With ωB97X-D3(BJ), we obtain for the homogeneous gas reaction in which Pt(CH₃)₂ oxidatively adds HF to afford PtH(CH₃)₂F a first reactant's Hirshfeld charge on platinum of 0.17 e, a R_F–H (reacting bond in reactant 2) of 0.93 Å, a Mayer's bond order for the reacting fluorine-hydrogen bond in the second-listed reactant of 0.97 and a net atomic charge of F in the second reactant from Hirshfeld analysis of -0.22 e.

Calculations on the ligand transfer F* + AlCl(CH3)2 → CH3* + AlFCl(CH3), which hands CH3 to a top Zn atom (originally bonded to 5 F) on (110)-oriented ZnF₂ surface (surface unit cell of 1.65 nm²) with ωB97M-V//r2SCAN+rVV10 (remark: r2SCAN+rVV10 missed its lab check on barriers; a higher saddle may lie on the way; a more strongly bound state lies off this path) yield a max_(i<j) (Ej − Ei) along the reaction path, including desorption of 2.50 eV.

Calculations on an O atom (bonded to 3 In and 1 Zn; 2.96 Å from the defect) at an O vacancy (charge +2; the missing O was bonded to 2 In and 1 Zn; nearest metals Zn at 2.2 Å, In at 2.3 Å, In at 2.9 Å, Ga at 3.0 Å and In at 3.6 Å) in amorphous In-Ga-Zn oxide (In:Ga:Zn = 10:1:1) with HSE06 on r2SCAN geometries (remark: such values missed their lab check; a learned potential made the glass) yield a ¹⁷O C_Q of -1.70 MHz.

With optB88-vdW//rev-vdW-DF2, we obtain for the reaction acac* → CH3C(CH)O* + CH3CO* on Al-terminated NiAl(100) (acac: acetylacetonate) (remark: the same calculation in rev-vdW-DF2 missed its lab check; the barrier may be too low, as DFT didn't follow the whole path) a forward barrier Ea,fwd, referenced to the adsorbed reactant of 0.43 eV.

Calculations on gaseous AsMe2(OSiMe3) (name: dimethyl(trimethylsiloxy)arsine) with CCSD(T)//ωB97X-D3(BJ) (remark: not checked against measurements; the ion is at best metastable) yield an adiabatic EA with the anion optimized to a complex of weakly interacting fragments of -0.29 eV and a VDE of the anion (dissociated into weakly bound fragments) of 1.91 eV.

Calculations on Ce substituting for Ga (CeGa) in GaP (each chemical potential set to the energy per atom of the pure element) with r2SCAN with HSE06 band edges (remark: not checked against measurements) yield an E_form (EF at midgap) of 0.58 eV and a thermodynamically stable charge state at EF = E_VBM + Eg/2 of 0.00 e.

Calculations on AlN (wurtzite), Mg content 16.7% and Hf content 16.7% of cation sites ((0001) epitaxial film, biaxial strain of +1%, alloy modelled by one Al₃₂Mg₈Hf₈N₄₈ SQS, spatially uniform P reversal passing through hexagonal BN-like layers) with LDA (remark: not checked against measurements) yield a ferroelectric switching barrier of 158.1 meV per formula unit, an E_reversed − E_initial (dopants fixed in place) of -6.8 meV per formula unit and a Ps along c (ΔP/2) of 109.2 μC cm⁻².

Calculations on RuCp adsorbed on Al-terminated RuAl(100) precovered with 7.4 Al per nm² (1.07 nm² surface supercell) with optB88-vdW//rev-vdW-DF2 (remark: the same calculation in rev-vdW-DF2 missed its lab check on clean surfaces) yield a formation energy with Ru(s), CH₄(g) and H₂(g) as reference states of 3.63 eV and an adsorption energy difference from the bare surface (positive if weaker) of -1.05 eV.

Calculations on the reaction Rh(hfac)(CO)₂* → Rh(CF₃C(O)CC(CF₃)O)(CO)₂* + H* on Rh(111) precovered with 11.4 Al per nm² (1.57 nm² cell, hfac: hexafluoroacetylacetonate) with RPBE//rev-vdW-DF2 (remark: the layer has a lower arrangement that the search missed; the surface itself rearranges; the layer rearranges into a higher form than its reference, and a lower one may exist; the search may have missed a lower arrangement of the layer; it binds differently on the clean surface) yield a difference in gas-referenced transition-state energy between the covered and clean surfaces (covered − clean) of -1.70 eV.

With PBEsol, we obtain for wurtzite ZnS with Mg on 33.3% of the cation sites (stress-free, one quasi-random Zn32Mg16S48 cell) (remark: not checked against measurements) an ε11^S (static, ⊥ c) of 8.02, an ε33^S (static) of 8.55, a high-frequency dielectric constant perpendicular to the c axis of 5.30 and an εzz^∞ (z ∥ c) of 5.41.

With r2SCAN, we obtain for an In atom (bonded to 5 O; 2.84 Å from the defect) at interstitial H (charge +1; as a hydroxyl; nearest metals In at 2.6 Å, In at 2.7 Å, In at 2.7 Å, In at 2.8 Å and In at 2.8 Å) in a-In-Zn-O (cation ratio In:Zn = 5:1) (remark: not checked against measurements; a learned potential made the glass; without the cell's charged background, about 0.2 eV higher per unit of positive charge; with the core hole its sign may differ) an initial-state In 1s core-level binding energy shift relative to the In average in the defect-free film of 0.24 eV and an In 1s BE shift (initial state only, same atom, defective minus pristine) of -0.12 eV.

Calculations on O diffusion along the coincidence interface of Cu(111) with C-terminated 3C-SiC(-1-1-1) (domain-matched at 13:9 surface unit cells, 13.9° twist, SiC carrying strains of -1.4% and -1.4%) with r2SCAN (remark: this method missed its lab check; an idealized interface) yield a total activation energy for diffusion along [1̄01] of 1.49 eV, a total activation energy for diffusion along [12̄1] of 1.49 eV, a change in diffusion activation energy from bulk to boundary (direction of lowest activation energy) of 0.90 eV and an Ea,gb(min) − Ea,bulk + ΔE_seg of -0.13 eV.

Calculations on a C atom (bonded to 2 H and O, and to Si of the surface) of intact adsorbed HCHO on NiSi(010) (clean surface, Pnma indexing, b = shortest axis) (at a coverage of 0.89/nm²) with r2SCAN on r2SCAN+rVV10 geometries (remark: the thin slab distorts; the surface is metastable, as it has a lower form) yield a net Bader charge of the carbon atom in the ground state of -0.13 e, a QTAIM charge of C in the presence of the core hole, including the hole's charge of -0.79 e and a change in adsorbate Bader electron population from the ground state to the core-hole state (overestimates electron transfer) of 0.47.

With r2SCAN, we obtain for Be on Ga's site at the Ga core of the 90° Shockley partial in GaSb [F4̄3m] (Burgers vector 1/6⟨112⟩, line along ⟨110⟩, glide plane (111), core structure: glide set, with the double-period reconstruction, one defect per 17.3 Å of line) (remark: not checked against measurements; includes the potential of a charged line, which depends on the cell) a +1/-1 charge-state transition energy at the dislocation core, referenced to the bulk valence band edge of 0.13 eV.

Calculations on an O atom (bonded to 3 Ga; 3.64 Å from the defect) at an O vacancy (charge +2; the missing O was bonded to 3 Ga; nearest metals Ga at 1.9 Å, Ga at 2.6 Å, Ga at 2.8 Å, Ga at 3.0 Å and Ga at 3.0 Å) in a-Ga-Zn-O (cation ratio Ga:Zn = 5:1) with LAK on r2SCAN geometries (remark: such values missed their lab check; a learned potential made the glass; includes a lasting rearrangement of the glass) yield a ¹⁷O C_Q of 5.60 MHz.

Calculations on F on O's site next to Mg on Hf's site in monoclinic HfO2 [P21/c] (charge 0, spin 1/2, on the O site with 3 Hf at a mean 2.08 Å, about C1 symmetry, nucleus: O with 2 Hf at 2.00 to 2.01 Å and 1 Mg at 2.13 Å, 2.72 Å from the atom with the most spin) with PBEsol on HSE06 geometries (remark: this charge is never the stable one) yield a ¹⁷O hyperfine coupling (Axx + Ayy + Azz)/3 of -5.72 MHz, an axial component of the ¹⁷O hyperfine tensor, (A∥ − A_iso)/2 of -13.7 MHz, a ¹⁷O NQCC of 1.49 MHz and a net unpaired spin inside the atomic Voronoi polyhedron of 0.088 electrons.

With r2SCAN on r2SCAN+rVV10 geometries, we obtain for the reaction Al-N + NH3 → Al-NH2 + H-N of one molecule with one Al-N bond in non-crystalline Al₃O₃N (for one 2.04 Å bond picked to give a low-energy transition state, where N bonded to 4 Al (at 107°, 110° and 112° to the bond) is displaced from Al bonded to 1 O and 3 N) (remark: not checked against measurements; a learned potential made the glass; other bonds change too; the search is unsure in glasses with a metal) a pre-reactive complex energy relative to the separated reactants (free molecule and empty glass) of 1.36 eV.

With PW6B95-D3(BJ)//ωB97X-D3(BJ), we obtain for the homogeneous gas-phase protolytic reaction between Mo(OH)₃Cl₂ and H₂O producing Mo(OH)₄Cl and HCl (remark: the same calculation in ωB97M-V missed its lab check on transition metals' reaction enthalpies) an enthalpy change of the reaction at 298 K of 16.1 kJ/mol.

Calculations on the reaction Hf* + 4 F* + 2 PMe3(g) → Hf vacancy + HfF4(PMe3)2(g) at a top Hf atom (originally bonded to 6 F; already out on the surface, 6.3 Å from its lattice site) on fluorinated m-HfO₂(1̄11) with 18.3 F/nm² (reconstructed surface, 1.31 nm² cell) with rev-vdW-DF2//r2SCAN+rVV10 (remark: not checked against measurements; the surface has many rebuilt forms, and lower ones may exist; the surface is metastable, as it has a lower form) yield an overall reaction energy per atom removed of 0.51 eV.

With r2SCAN ΔSCF on r2SCAN+rVV10 geometries, we obtain for a surface O atom (bonded to 4 La; 3.4 Å below the adsorbate-free surface's top heavy atom) beside reacted ClF3 (split into ClF2 (on La) and F (on La)) on (0001) face of hexagonal-phase La₂O₃ after hydroxylation, with OH at an areal density of 10.0 nm⁻² (at a coverage of 0.83/nm²) (remark: its lab check passed, but had no case like this; one of several forms of this termination; the surface is metastable, as it has a lower form; the substrate's O line converged slowly; other products may be lower) an initial-state contribution to the O 1s core-level shift relative to the substrate peak of -0.13 eV.

With DD-r2SCAN, we obtain for Al on C's site next to Sn on C's site in C [Fd-3m] (in its lowest form at each charge) (remark: the pair may not be bound) a V_rel (q = -1, EF = VBM) of 24.7 Å³, a relaxation volume for q = -1, EF at the CBM of 23.8 Å³, a minimum dE_f/dε over defect orientations for biaxial tensile strain in the (001) plane, q = -1, EF at the VBM of -1366 meV/%, an upper bound over defect orientations of the formation energy change per unit tensile biaxial strain in the (001) plane, charge -1, Fermi level at VBM of -1142 meV/%, a dE_f/dε for uniaxial stress ∥ [110] (ε > 0 in tension, q = -1, EF = E_VBM, min. over orientations) of -749 meV/% and a formation energy change per unit tensile strain under [110] uniaxial stress, highest value over orientations, q = -1, EF at the valence band maximum of -475 meV/%.

With PBEsol, we obtain for the band of the Si-N stretch of NH bonded to C and Si (mixed with the rock of SiH2 bonded to N and O; one mode per cell) at the reacting site before the step O-H* + O-SiH2(NHtBu)* → (O)2SiH2* + tBuNH2 (earlier: SiH2(NHtBu)2 binds at O-H and loses NHtBu as tBuNH2) on amorphous InGaZnO4 with 6.9 OH per nm² (1.2 nm² cell) (remark: not checked against measurements; one small patch, and a learned potential made the glass) an infrared intensity I⊥ (per cell, field perpendicular to the surface plane) of 1.5 km/mol.

With LDA, we obtain for AlN (wurtzite), Zn content 16.7% and Hf content 16.7% of cation sites ((0001) epitaxial film, biaxial strain of +1%, alloy modelled by one Al₃₂Zn₈Hf₈N₄₈ SQS, spatially uniform P reversal passing through hexagonal BN-like layers) (remark: not checked against measurements) a ferroelectric switching barrier of 227.7 meV per formula unit, an E_reversed − E_initial (dopants fixed in place) of -8.1 meV per formula unit and a Ps along c (ΔP/2) of 114.9 μC cm⁻².

Calculations on chlorine incorporated in place of oxygen in the amorphous Ga₂O₃ network (on a threefold-coordinated O site with Ga neighbors at 1.83, 1.91 and 1.92 Å in the pristine host) with DD-PBE0 (remark: a learned potential made the glass; not checked against measurements; one site in one model; may include the glass's own relaxation) yield a Fermi level, counted upwards from the conduction band minimum, at which the ion takes two electrons and parts into a neutral O vacancy and a distant ion (charge +1) of -0.79 eV.

Calculations on detachment of the CCHCHCHCH ring from Ru(cyclo[CCHCHCHCH])(C₂H₅)(CO)₂* on Ru(101̄1), with the ring and Ru(C₂H₅)(CO)₂ both remaining adsorbed with rev-vdW-DF2 (remark: this method missed its lab check; a ligand is bound by another atom than usual; an adsorbate's ring lies on the surface, and has nearly left its metal) yield a forward barrier Ea,fwd, referenced to the adsorbed reactant of 0.88 eV.

Calculations on the reaction CH3CH2I* → CH2CH2I* + H* on Mo(110) precovered with 8.9 Cl per nm² (1.12 nm² cell) with rev-vdW-DF2 (remark: this method missed its lab check on clean surfaces' barriers; the barrier may be too high, as the path starts above the reactants' lowest state; the layer rearranges into a higher form than its reference, and a lower one may exist; the clean surface's value is doubtful; it binds differently on the clean surface) yield a difference in gas-referenced transition-state energy between the covered and clean surfaces (covered − clean) of 2.76 eV.

Calculations on C on As's site next to a vacancy of As in zinc-blende GaAs [F-43m] (charge +1, spin 1/2, about Cs symmetry, nucleus: Ga with 4 As at 2.45 to 2.48 Å, 4.0 Å from the atom with the most spin, mean of 2 alike) with HSE06 (remark: this charge is never the stable one) yield a net unpaired spin inside the atomic Voronoi polyhedron of 0.015 electrons, a net s-electron spin within the atom's projector augmented-wave sphere of 0.004 electrons, a PAW-sphere p spin population of the atom of 0.007 electrons and an integrated d spin density inside the atomic PAW sphere of 0.002 electrons.

Calculations on ZnO:Re (P63mc, [Re] = 1.2×10²¹ cm⁻³, 2.78% of Zn sites) (neutral dopants repeated periodically, r2SCAN lattice constants of the undoped host, site symmetry 1, SOC neglected) with r2SCAN (remark: not checked against measurements; another form is close in energy, and other methods may prefer it) yield a calculated mean energy of the minority-spin in-gap impurity band above the valence band maximum of 1.35 eV, a calculated lower edge of the spin-down (minority) in-gap impurity band relative to EV of 0.87 eV, a calculated height of the minority-spin in-gap dopant band top above the VB edge of 1.46 eV, a fractional occupancy of the in-gap impurity band in the minority-spin channel of 100 %, a degree of localisation on Re of the minority-spin impurity band in the gap of 26 % and a proportion of the impurity-induced minority-spin gap states on the rhenium atom's nearest neighbours of 16 %.

Calculations on the Ge–Na complex (Ge_Si–Naᵢ) in alpha-quartz SiO₂ [P3₂21] (charge 0, spin 1/2, about C1 symmetry, nucleus: O with 1 Si at 1.60 Å, 1 Ge at 1.85 Å and 1 Na at 2.19 Å, 1.85 Å from the atom with the most spin) with r2SCAN on HSE06 geometries (remark: this charge is never the stable one; in a test radical the isotropic part was over 25% off the all-electron value) yield a ¹⁷O hyperfine coupling (Axx + Ayy + Azz)/3 of -32.3 MHz and an axial component of the ¹⁷O hyperfine tensor, (A∥ − A_iso)/2 of -4.87 MHz.

With r2SCAN, we obtain for InSb (F-43m) at a substitutional Cd doping level of 2.3×10²⁰ cm⁻³ (In-site dopant fraction x = 1.56%) (periodic doping with neutral atoms, cell held at the pristine r2SCAN+rVV10 size and shape) (remark: the same calculation in HSE06 missed its lab check) a SOC correction to m*_opt for the undoped host with rigid bands filled to the same hole density of 20 %.

Calculations on the aqueous equilibrium [Ta(C6H4O2)2(OH)(H2O)2] ⇌ [Ta(C6H4O2)2(OH)2]⁻ + H2O + H⁺ (ligand, in any protonation state: catecholate) with ωB97M-V/C-PCM//B3LYP-D4 with no outer waters and a literature proton hydration energy (remark: the same calculation in ωB97M-V/SMD missed its lab check) yield an acid dissociation exponent at 25 °C of -6.5.

With r2SCAN, we obtain for Al on Hf's site near the interface of amorphous HfO2 on amorphous InGaZn4O7 (1.0 Å into the amorphous HfO2 from interface 1, at a site bonded to 5 O) (remark: one site in one model; the glass itself may hold the carrier; involves a charge at which the stack's own anions bond to each other; not converged with the cell's size; the same calculation in HSE06 missed its lab check) a +1/-1 trap level above the valence band edge of amorphous InGaZn₄O₇ of 0.43 eV.